Crystal  Case  Functional  Remark  Result
a-Al₂O₃ with an OH site density of 7.2 sites/nm²  reaction C4H11O3Si* + H* → Si(nBu)(OH)3 at a full inhibitor layer of butyltrihydroxysilane (bound by Si(nBu)(OH)3 + OH* → SiC4H11O3* + H2O; 3.6 per nm²), 1.11 nm² cell  rev-vdW-DF2//r²SCAN+rVV10  r2SCAN+rVV10 missed its lab check on layers' densities and losses; one patch of a glass that a learned potential made; the slab has a lower form  activation barrier 0.94 eV; reaction energy (to the adsorbed products) 0.82 eV; reaction energy (to the separated products) 2.66 eV; desorption energy of the gaseous product 1.84 eV
α-quartz SiO2(0001) with 9.7 F per nm²  etch step (*O)2SiF2 + HCl(g) → (*O)SiClF2 + *OH (HCl breaking the Si-O back bond), 1.44 nm² cell  HSE06-D3(BJ)//r²SCAN+rVV10  r2SCAN+rVV10 missed its lab check on barriers  activation barrier (from the adsorbed state) 1.50 eV; transition-state energy (relative to the separated reactants) 1.30 eV; reverse barrier 0.71 eV; overall barrier (largest rise from any state to a later one) 1.50 eV